Within r²SCAN ΔSCF on r²SCAN+rVV10 geometries, a surface Al atom (bonded to 3 O, and to O of the adsorbate; 0.2 Å above the adsorbate-free surface's top heavy atom) beside reacted SiMe3(OMe) (split into C3H9OSi (on Al and O) and CH3 (on Al)) on clean α-Al₂O₃(0001) slab (0.73 nm⁻² coverage) (remark: its lab check passed, but had no case like this; its calibration, in a metal, may not carry over; other products may be lower) is found to have a binding energy Eb of the aluminum 2p3/2 level with respect to the vacuum level of the surface without adsorbates (calibrated to one measured line) of 78.52 eV.